compound & case & method & result \\
\hline
reactant complex (RC) of MoO2Cl2 + C6H5OH → MoO(OC6H5)(OH)Cl2 (gas phase) & singlet; second reactant: a molecular model of a phenolic hydroxyl; surface modeled: an oxidised carbon mask, or a resist & ωB97X-D3(BJ) & ΔS(298 K, 1 bar) relative to separated reactants -160.9 J/(mol K); Σq_Hirshfeld (atoms of reactant 1) -0.11 e \\
intermediate of the gas-phase silylation Ir(acac)(CO)2 + SiH2Cl2 → Ir(SiHCl2)(CO)2 + Hacac & singlet, whose only reacting bonds are the old Ir-O and the new Ir-Si; Hacac: acetylacetone (enol), acac: acetylacetonate & ωB97X-D3(BJ) & ΔS(298 K, 1 bar) relative to separated reactants -160.4 J/(mol K); internuclear distance R(Ir–H) of the additional bond between the two reactant fragments 1.61 Å; MBO of the extra Ir–H bond between the two reactants 0.82; Σq_Hirshfeld (atoms of reactant 1) 0.20 e \\
an intermediate of the gas-phase oxidative addition Ru(CH2CHCH2)2 + H2 → RuH2(CH2CHCH2)2 & singlet, with both the old and the new bonds & ωB97X-D3(BJ) & ΔS(298 K, 1 bar) relative to separated reactants -116.0 J/(mol K); Σq_Hirshfeld (atoms of reactant 1) -0.01 e \\
the reactant complex of the gas-phase protolysis ZrF4 + CH3OH → Zr(CH3O)F3 + HF & singlet & ωB97X-D3(BJ) & ΔS(298 K, 1 bar) relative to separated reactants -131.3 J/(mol K); Σq_Hirshfeld (atoms of reactant 1) -0.25 e \\
intermediate complex in the ligand exchange TaF5 + TiCl4 → TaClF4 + TiCl3F in the gas phase & singlet, with both the old and the new bonds & ωB97X-D3(BJ) & ΔS(298 K, 1 bar) relative to separated reactants -167.5 J/(mol K); internuclear distance R(F–Ti) of the additional bond between the two reactant fragments 2.13 Å; MBO of the extra F–Ti bond between the two reactants 0.32; Σq_Hirshfeld (atoms of reactant 1) 0.01 e \\
intermediate of the gas-phase ligand exchange Rh(Me-amd)(CO)2 + BH3 → RhH(CO)2 + BH2N(C(CH3)(NCH3))(CH3) & singlet, with both the old and the new bonds; Me-amd: N,N'-dimethylacetamidinate & ωB97X-D3(BJ) & ΔS(298 K, 1 bar) relative to separated reactants -181.2 J/(mol K); internuclear distance R(Rh–B) of the additional bond between the two reactant fragments 2.24 Å; MBO of the extra Rh–B bond between the two reactants 0.22; internuclear distance R(Rh–H) of the additional bond between the two reactant fragments 1.88 Å; MBO of the extra Rh–H bond between the two reactants 0.27; Σq_Hirshfeld (atoms of reactant 1) 0.26 e \\
reactant complex of the gas-phase ligand exchange Ir(acac)(cod) + BH3 → IrH(cod) + BH2OC(CH3)(CHC(CH3)(O)) & singlet; acac: acetylacetonate, cod: 1,5-cyclooctadiene & ωB97X-D3(BJ) & ΔS(298 K, 1 bar) relative to separated reactants -152.5 J/(mol K); internuclear distance R(C–B) of the additional bond between the two reactant fragments 1.71 Å; MBO of the extra C–B bond between the two reactants 0.71; Σq_Hirshfeld (atoms of reactant 1) 0.34 e \\
the reactant complex of the gas-phase protolysis NbBr5 + N2H4 → Nb(NH2NH)Br4 + HBr & singlet & ωB97X-D3(BJ) & ΔS(298 K, 1 bar) relative to separated reactants -150.2 J/(mol K); Σq_Hirshfeld (atoms of reactant 1) -0.18 e \\
reactant complex of the gas-phase ligand exchange Si(CH3)3(N(CH3)2) + AlCl3 → SiCl(CH3)2(N(CH3)2) + Al(CH3)Cl2 & singlet & ωB97X-D3(BJ) & ΔS(298 K, 1 bar) relative to separated reactants -201.5 J/(mol K); internuclear distance R(N–Al) of the additional bond between the two reactant fragments 1.98 Å; MBO of the extra N–Al bond between the two reactants 0.63; Σq_Hirshfeld (atoms of reactant 1) 0.33 e \\
post-reaction complex of the ligand exchange Al(CH3)3 + AlI3 → Al(CH3)2I + Al(CH3)I2 in the gas phase & singlet & ωB97X-D3(BJ) & ΔS(298 K, 1 bar) relative to separated reactants -170.6 J/(mol K); internuclear distance R(Al–I) of the additional bond between the two reactant fragments 2.66 Å; MBO of the extra Al–I bond between the two reactants 0.61; Σq_Hirshfeld (atoms of reactant 1) -0.12 e \\
prereaction complex for gas-phase formation of BCl2NHN(CH3)2 and HCl from BCl3 and (CH3)2NNH2 by protonolysis & singlet & ωB97X-D3(BJ) & ΔS(298 K, 1 bar) relative to separated reactants -182.1 J/(mol K); Σq_Hirshfeld (atoms of reactant 1) -0.37 e \\
post-reaction complex of the ligand exchange WOF4 + SiH2Cl2 → WOClF3 + SiH2ClF in the gas phase & singlet & ωB97X-D3(BJ) & ΔS(298 K, 1 bar) relative to separated reactants -146.3 J/(mol K); Σq_Hirshfeld (atoms of reactant 1) -0.09 e \\
product complex of the gas-phase silylation Ru(C2H5)Cp(CO)2 + SiH4 → Ru(C2H5)(SiH3)(CO)2 + CpH & singlet & ωB97X-D3(BJ) & ΔS(298 K, 1 bar) relative to separated reactants -164.0 J/(mol K); carbon–silicon interatomic distance (shorter additional reactant–reactant bond) 2.68 Å; MBO(C–Si) for the shorter additional inter-reactant bond 0.15; d(C–Si) of the longer extra bond linking the two reactants 2.83 Å; C–Si Mayer bond order (longer extra bond linking the reactants) 0.13; Σq_Hirshfeld (atoms of reactant 1) 0.09 e \\
product complex in the MoCl4 + SiCl4 abstraction channel of the gas-phase MoCl5 + SiCl3 reaction & triplet & ωB97X-D3(BJ) & ΔS(298 K, 1 bar) relative to separated reactants -166.4 J/(mol K); Σq_Hirshfeld (atoms of reactant 1) -0.16 e; fragment spin population of reactant 1 2.00 \\
pre-reaction complex of the gas-phase ligand exchange IrF6 + Al(CH3)3 → Ir(CH3)F5 + Al(CH3)2F & quartet & ωB97X-D3(BJ) & ΔS(298 K, 1 bar) relative to separated reactants -114.8 J/(mol K); Σq_Hirshfeld (atoms of reactant 1) -0.42 e; fragment spin population of reactant 1 2.01 \\
intermediate complex in the ligand exchange MoO2Cl2 + BH3 → MoH(O)2Cl + BH2Cl in the gas phase & singlet, whose only reacting bonds are the old Mo-Cl and the new Mo-H, off the path & ωB97X-D3(BJ) & ΔS(298 K, 1 bar) relative to separated reactants -129.9 J/(mol K); internuclear distance R(O–B) of the additional bond between the two reactant fragments 1.36 Å; MBO of the extra O–B bond between the two reactants 1.12; Σq_Hirshfeld (atoms of reactant 1) -0.08 e \\